DFT results

* barium sulfide (BaS) (space group Pm-3m, No. 221), P = 6 GPa: hybrid DFT (HSE06) unit cell dimension a 3.696 angstrom, calculated density 5.572 g/cm³, mean nearest-neighbour (NN) spacing 3.201 angstrom, minimum distance from S to its nearest neighbors 3.201 angstrom, maximum distance from S to its first-shell neighbors 3.201 angstrom, dilatation ΔV/V -9.459 % [expt.: BaS (cubic, Fm-3m) at ambient pressure: density 4.33 g/cm³ (theoretical density)]
* AlRu2Ti3 (space group P4/mmm, No. 123): vdW-DF-cx DOS near EF (about ±0.2 eV) 0.744 states/eV per atom
* C10H24P2O4 (space group C2/m, No. 12): HSE06+D3(BJ) electron effective mass 1.83 m₀
* LaPbNaBr6 (space group P3, No. 143): G0W0+BSE (remark: doubtful) binding energy of the lowest zero-momentum exciton 0.581 eV, BSE refractive index at 589 nm 2.279
* Al2Ni3PdTi2 (space group P3m1, No. 156), under uniaxial strain of -2% in the [1-100] direction: PBEsol+DMFT largest lasting magnetic moment of any d shell in the paramagnetic regime 0.137 μB, largest equal-time local magnetic moment of any d shell 1.621 μB, quasiparticle mass enhancement 1/Z 1.178
* copper aluminum disulfide (CuAlS2) (space group P4_2/m, No. 84): hybrid DFT (HSE06) electron effective mass 0.76 m₀ [expt.: CuAlS2 (I-42d): electron mass 0.12 m_e (single crystal, exciton reflectivity analysis)]
* Ni2Se (space group Cmcm, No. 63): hybrid DFT (HSE06) DOS near EF (about ±0.2 eV) 0.523 states/eV per atom
* Mo2Nb4Si3Ge (space group Immm, No. 71): hybrid DFT (HSE06) (remark: doubtful: it includes the strain energy of another functional's geometry) formation energy -0.6 eV/atom
* CdPd2 (space group C2/m, No. 12), in the unit cell of Pd2In: DFT (r2SCAN) mean nearest-neighbour (NN) spacing 2.782 angstrom, average Cd-site bond length (12 nearest neighbors) 2.874 angstrom
* Cs2LuScS4 (space group R-3m): hybrid DFT (HSE06) V/N 27 Å³/atom
* TiIrRhAl (space group I-4m2): DFT (r2SCAN) calculated density 10.87 g/cm³, mean nearest-neighbour (NN) spacing 2.648 angstrom, unit cell dimension a 4.123 angstrom, lattice parameter c 6.649 angstrom, average Al-site bond length (12 nearest neighbors) 2.737 angstrom
* Al2MnGeO6 (space group R3, No. 146): evGW0@r²SCAN theoretical VBM–CBM gap 4.8 eV